formula, case, method, remark, additional specific resistance due to the solute [fΩ m²], resistance–area product (RA) [fΩ m²], electron reflection coefficient R (mean) [%], specific Landauer conductance (per unit area) [×10¹⁵ S/m²]
C segregated to the Σ75 (3 -4 0)/(2 -11 10) asymmetric grain boundary (52.2°) in fcc Cu, "lowest-energy structure located, 2.09 solutes per nm²", r2SCAN + Landauer transport, this method missed its lab check on pure metals' clean boundaries; may depend on the cell's size; may not be converged, 0.113, 0.309, 26.5, 0.8583
H segregated to the Σ3 (112)[1-10] coherent twin STGB in body-centred cubic Mo, "interstitial solute, N/A = 2.74 nm⁻²", r2SCAN + Landauer transport, this method missed its lab check on pure metals' clean boundaries; may not be converged, 0.006, 0.659, 44.2, 0.6701
Cu at the Σ7 (21-30)[0001] STGB of Ru (hcp), "solute in place of Ru, solute density per area 3.28 nm⁻²", r2SCAN + Landauer transport, this method missed its lab check on pure metals' clean boundaries; the solute changed the boundary's structure; may not be converged, 0.020, 0.596, 46.6, 0.7815